First-principles data

third transition state in the aqueous cleavage of the Hf-N bond of Hf(NH2)3-NHHf(NH2)3 (a cluster model of a nitrogen-rich nitride of Hf) by HF2⁻, 3 further explicit waters, etchant at 1 mol/L, a path on which the metal first binds the new group; at this point: Hf-F forms by B3LYP-D4/C-PCM -> length of the Hf–N bond to the leaving group 2.249 Å, modulus of the imaginary frequency ω$_{i}$ 83 cm-1, d(Hf–F) of the forming bond 3.082 Å, entering group–reaction centre–leaving group angle 135 deg